compound	case	functional	remark	result
a-In-Ga-O (cation ratio In:Ga = 1:5)	In atom (with a share of the trapped electrons; neighbours O at 2.12, 2.17, 2.17 and 2.21 Å; nearest metal In at 2.84 Å; 3.59 Å from the defect) at interstitial H (charge -1; as a hydroxyl; nearest metals Ga at 2.6 Å, Ga at 2.6 Å, In at 2.8 Å, Ga at 3.1 Å and Ga at 3.1 Å)	LAK on r2SCAN geometries	such values missed their lab check, which had only other elements; a learned potential made the glass; metals trap two of the electrons, and in HSE06 such forms are almost never as stable as charge +1	quadrupole coupling constant C_Q of ¹¹⁵In 227 MHz; quadrupolar asymmetry parameter ηQ 0.52
gaseous AlCl2(SMe)	name: dichloro(methanethiolato)aluminium	ωB97X-D3(BJ)	-	q_Hirshfeld(Al) 0.49 e; Hirshfeld charge on each Cl atom -0.19 e; Hirshfeld charge on the methanethiolato ligand -0.11 e